Computed values

1. V$_{2}$N (No. 162), Al in solid solution, Δμ$_{i}$ ≤ 0 and vacancy E$_{f}$ ≥ 0 as the only bounds on the rich limits, no limits from other compounds: optB86b-vdW on r²SCAN geometries (remark: not checked against measurements) equilibrium activation energy of diffusion as an interstitial, from its most stable site (V-rich) 5.29 eV, equilibrium activation energy of diffusion as an interstitial, from its most stable site (N-rich) 6.93 eV
2. polar orthorhombic (Pca21) Hf0.5Zr0.5O2 with Gd on 6.25% of the cation sites, Ce on 3.12% of the cation sites and compensating vacancies on 1.56% of the O sites, stress-free, one quasi-random Zr15Hf14Gd2CeO63 cell: PBEsol mean static permittivity (at fixed strain) 25.3, static permittivity along the long axis a (at fixed strain) 22.0, static permittivity along b (at fixed strain) 27.0, static permittivity along the polar axis c (at fixed strain) 27.0
3. (111) face of TiN with a full O adlayer, one-third H-capped, occupying the positions of the missing next N layer, surface Ti atom (bonded to 6 N; 3.6 Å below the surface's top heavy atom; one of 12 alike): PBEsol ΔSCF on r²SCAN+rVV10 geometries (remark: its lab check passed, but had no case like this; an idealized termination; its calibration, in a metal, may not carry over) core-level Ti 2p3/2 binding energy (from the Fermi level, calibrated to one measured line) 454.66 eV
4. the gas-phase ion-pair formation e⁻ + Sn(OH)(acac) → Sn(acac)⁺ + OH⁻ + e⁻, acac: acetylacetonato: PBE0-D3(BJ)//ωB97X-D3(BJ) (remark: not checked against measurements) thermochemical threshold energy at 0 K 7.97 eV
5. a-SiC:H with 42 at.% H (modeled as Si$_{40}$C$_{44}$H$_{60}$), reaction Si-Si + H2 → Si-H + H-Si of one molecule with one Si-Si bond, for one 2.28 Å bond taken as typical, between an attacked Si with 2 C and 2 Si nearest neighbours and a leaving Si with 3 C and 1 Si at 103°, 112° and 117° to the bond: PBE0-D3(BJ) on r²SCAN+rVV10 geometries (remark: the glass is a bond-switching model) calculated gap of the cell at Γ (before the molecule comes) 4.35 eV, calculated gap of the cell at Γ (with the molecule beside it, before it reacts) 4.34 eV, calculated gap of the cell at Γ (in the product) 4.38 eV
6. Ce-doped polar orthorhombic ZrO$_{2}$ (Pca2₁) with Ce on 6.25% of cation sites, biaxially strained (-1%) (111) film, one Zr$_{30}$Ce$_{2}$O$_{64}$ special quasi-random supercell, monodomain state, direction 1 the long axis and direction 3 the polar axis, with P measured from fluorite: LDA (remark: not checked against measurements) elastic constant C11 408 GPa, elastic constant C22 396 GPa, elastic constant C33 371 GPa, elastic constant C23 140 GPa, elastic constant C13 141 GPa, elastic constant C12 178 GPa
7. aqueous cleavage of the Si-N bond of Si(OSi(OH)3)(OH)2-NHSiH3 (a cluster model of nitride with silica on it) by F⁻, associative pathway, 3 additional explicit waters, etchant concentration 1 mol/L: r²SCAN-D4/SMD//B3LYP-D4 (remark: this method missed its lab check) Gibbs energy of the product complex relative to the separated reactants (25 °C) -29.2 kJ/mol
8. Cu (Fm-3m), Cl-H pair (Cl on Cu's site and interstitial H), 108-site supercell, 2.46 Å apart, sharing no host neighbours, H beside 5 Cu: RPBE on rescaled r²SCAN geometries (remark: not checked against measurements) binding energy (positive if they attract) 0.077 eV
9. non-crystalline In–Ga–Zn oxide with [In]:[Ga]:[Zn] = 2:3:1, O atom (bonded to 2 Ga and 1 Zn at 1.82 to 2.00 Å), sample 2, generated by quenching, no defect introduced: r2SCAN (remark: such values missed their lab check; a learned potential made the glass) quadrupole coupling C_Q of ¹⁷O 6.43 MHz, field-gradient asymmetry η 0.08
10. a-InGaZnO$_{4}$ (cooling rate 270 K/ps), O atom (bonded to 2 In, 1 Ga and 2 Zn; to 2 In, 1 Ga and 1 Zn without the defect; 3.22 Å from the defect) at interstitial H (charge -1; as H on metal; nearest metals Zn at 1.6 Å, Zn at 1.8 Å, In at 2.7 Å, Zn at 3.2 Å and Zn at 3.6 Å): LAK on r²SCAN geometries (remark: such values missed their lab check; a learned potential made the glass; the structure isn't a minimum in HSE06; usually not the lowest form at this charge) quadrupole coupling C_Q of ¹⁷O 2.61 MHz
11. a-InZnO (In:Zn = 1:5), O atom (bonded to 1 In and 3 Zn; 3.82 Å from the defect) at interstitial H (charge -1; as H on metal; nearest metals Zn at 1.7 Å, Zn at 1.9 Å, In at 2.5 Å, Zn at 2.6 Å and Zn at 2.7 Å): LAK on r²SCAN geometries (remark: such values missed their lab check; a learned potential made the glass; usually not the lowest form at this charge; the sign means little, as η is near 1) quadrupole coupling C_Q of ¹⁷O 1.72 MHz
12. t-phase Hf$_{0.5}$Zr$_{0.5}$O$_{2}$ (P42/nmc) doped with 3.12% La (cation-site basis) and 1.56% F (anion-site basis), stress-free, Zr$_{16}$Hf$_{15}$LaO$_{63}$F SQS supercell, one configuration: r2SCAN (remark: not checked against measurements) calculated band gap (counting any defect levels) 4.79 eV
13. non-crystalline In–Ga–Zn oxide with [In]:[Ga]:[Zn] = 2:1:3, O atom (bonded to 4 Zn at 1.92 to 2.00 Å), sample 2, generated by quenching, no defect introduced: LAK on r²SCAN geometries (remark: such values missed their lab check; a learned potential made the glass) quadrupole coupling C_Q of ¹⁷O 2.00 MHz
14. ScF$_{3}$(100), fivefold site, reaction ScCl3* → Sc vacancy + ScCl3(g) at a top Sc atom (originally bonded to 5 F), 1.62 nm² surface cell: rev-vdW-DF2//r²SCAN+rVV10 (remark: not checked against measurements; a state may be metastable; the vacancy's form may be peculiar to r2SCAN+rVV10) desorption energy of the etch product 4.56 eV
15. wz-GaN with a cation-site Sc concentration of 16.7%, stress-free, Ga$_{40}$Sc$_{8}$N$_{48}$ SQS supercell, one configuration: HSE06 (remark: not checked against measurements) longitudinal sound speed along c at open circuit 7.64 km/s
16. the aqueous cleavage of the Si-H bond of SiH(SiH3)2-H (a cluster model of silicon) by NH3, 3 further explicit waters, etchant at 1 mol/L, direct path with no adduct: LC-ωPBE-D3(BJ)/SMD//B3LYP-D4 (remark: this method missed its lab check; no saddle was found, so a constrained structure stands in for it) Gibbs energy of the first transition state relative to the separated reactants (Si-N forms and Si-H breaks, 25 °C) 162.8 kJ/mol
17. Al$_{3}$Ru$_{2}$ (No. 139), N substituting for Al in an off-center position, aluminum site at Wyckoff position 4e: PBEsol (remark: not checked against measurements) formation energy relative to that of N's most stable site (extreme Ru-rich limit, where a native defect costs no energy) 0.70 eV, formation energy relative to that of N's most stable site (extreme Al-rich limit, where a native defect costs no energy) 2.16 eV, formation energy relative to that of N's most stable site (chemical potentials midway between their two extremes) 1.43 eV
18. the gas-phase reaction TeH(NEtMe) → TeH(NHMe) + C2H4: r²SCAN-D4//PBE0-D3(BJ) (remark: not checked against measurements) activation enthalpy at 298 K (one step) 232.8 kJ/mol
19. gaseous RhBr(CO)3, name: bromotricarbonylrhodium: binary-encounter-Bethe (BEB) theory on Hartree-Fock orbitals with an ωB97M-V threshold (remark: not checked against measurements; Hartree-Fock's electronic state may differ from DFT's) total electron-impact ionization cross section at 10 eV 0.166 Å², total electron-impact ionization cross section at 12 eV 0.985 Å², total electron-impact ionization cross section at 15 eV 2.70 Å², total electron-impact ionization cross section at 20 eV 5.39 Å², total electron-impact ionization cross section at 30 eV 10.3 Å², total electron-impact ionization cross section at 50 eV 14.7 Å²
20. orthorhombic YF3 (Pnma), Sn on Y's site: DD-RSH-CAM (remark: the carriers may be the host's own; a charge may not be stable; this method missed its lab check on levels) zero phonon line (hole capture at charge -2) 11.36 eV, relaxation energy (hole capture at charge -2) 1.94 eV, mean phonon energy (hole capture at charge -2) 40 meV, lower bound on the Huang Rhys factor (hole capture at charge -2) 48.8, classical barrier to nonradiative capture (hole capture at charge -2) 11.42 eV, emission peak if radiative (hole capture at charge -2) 9.42 eV
21. gas-phase dissociative electron attachment e⁻ + SiMe(OSiH3) → Si(OSiH3) + CH3⁻: r²SCAN-D4//ωB97X-D3(BJ) (remark: not checked against measurements) thermochemical threshold energy at 0 K 3.06 eV
22. monoclinic (P21/c) ZrO$_{2}$ with Gd on 12.5% and Ge on 6.25% of cation sites and compensating vacancies on 3.12% of O sites, stress-free, Zr$_{26}$Gd$_{4}$Ge$_{2}$O$_{62}$ SQS supercell, one configuration: LDA (remark: not checked against measurements; the polar phase is strongly distorted) energy relative to the polar Pca21 phase 7.2 meV per formula unit
23. ordered Hf$_{0.5}$Zr$_{0.5}$O$_{2}$ (No. 4), $\mathrm{Zn_{i}}$, ordered phase of the alloy: r²SCAN with HSE06 band edges (remark: a lower state may be missing; the host's gap may be too narrow) transition level above valence band (+2/0) 4.21 eV, transition level below conduction band (+2/0) 1.49 eV
24. densified glassy SiO$_{2}$, one NH3 molecule, deepest energy well in a single cell, centered 1.84 Å from the closest atom of the undisturbed matrix, with a closest contact of 1.84 Å between H and O: r²SCAN+rVV10 (remark: not checked against measurements; the glass is a bond-switching model) solution energy (from the free gas, negative if bound) -0.63 eV, zero-point correction to the solution energy 0.18 eV
25. Si2N2O (Cmc21), N on O's site next to interstitial H, charge 0, atom: Si with 4 N at 1.71 to 1.73 Å, 1.7 Å from the defect: HSE06 ΔSCF on r²SCAN geometries (remark: such values missed their lab check; the frozen core may make Si's shifts 10 to 20% too large) core-level Si 2p binding-energy shift (relative to the perfect crystal) -0.37 eV
26. CH2F2 adsorbed on bare Rh(111), coverage 1.01 per nm², intact: vdW-DF2 (remark: the same calculation in r2SCAN+rVV10 missed its lab check) adsorption energy (negative if bound) -0.23 eV
27. clean anatase TiO$_{2}$(101) surface, C atom (in C5HF6O2; bonded to O and 2 C; one of 2 alike) of reacted hexafluoroacetylacetone (enol) (split into C5HF6O2 (on Ti) and H (on O)), coverage 0.86 × 10¹⁴ cm⁻²: r²SCAN ΔSCF on r²SCAN+rVV10 geometries (remark: its lab check passed, but had no case like this; other products may be lower; less sure, as electrons probably drifted into a level that the hole pulls down) core-level C 1s binding energy (from the vacuum level of the adsorbate-free surface, calibrated to one measured line) 292.91 eV
28. gaseous Mg(NH2)(OtBu)⁻, doublet, anion of: amido(tert-butoxo)magnesium: ωB97X-D3(BJ) Mg-N distance 1.961 Å, Mg-O distance 1.885 Å, N-Mg-O angle 121 degrees
29. gas-phase H$_{2}$O activation by Co(CO)$_{2}$(NO) through oxidative addition to yield CoH(OH)(CO)$_{2}$(NO): ωB97M-V//ωB97X-D3(BJ) (remark: this method missed its lab check on transition metals' reaction enthalpies; spin-contaminated) reaction enthalpy at 298 K 82.7 kJ/mol, Gibbs energy of reaction at 100 °C and 1 bar 135.5 kJ/mol, Gibbs energy of reaction at 200 °C and 1 bar 149.6 kJ/mol, Gibbs energy of reaction at 300 °C and 1 bar 163.6 kJ/mol, Gibbs energy of reaction at 400 °C and 1 bar 177.3 kJ/mol
30. 4H-SiC, $\mathrm{Ag_{i}}$, spin state with total moment 0 μB for defect charge +1 and 1 μB for defect charge 0: HISS (remark: one charge is never the lowest (negative U); from an extrapolated curve; such values missed their lab check) relaxation energy (charge 0, from the geometry of charge +1) 1.58 eV
31. silver cluster (n = 5) on a bare TiC(100) substrate, most stable structure located, not reacted with the substrate: r²SCAN+rVV10 (remark: this method missed its lab check) binding energy per atom against isolated adatoms (positive if bound) 0.59 eV, energy to detach one atom as an isolated adatom 0.80 eV, energy per atom relative to the bulk metal 0.76 eV, binding energy per atom against free atoms (positive if bound) 2.41 eV, energy to split into adsorbed clusters of 3 and 2 atoms 1.00 eV
32. an interstitial O2 molecule in amorphous Ga-Zn oxide (Ga:Zn = 1:2), at a site beside a void where it rests at charge 0 as a triplet O2 molecule, with O bonded to no metal, and O bonded to no metal: HSE06 (remark: a learned potential made the glass; not checked against measurements, and a related check on crystals missed; one site in one model) transition level below conduction band (0/-1) 0.62 eV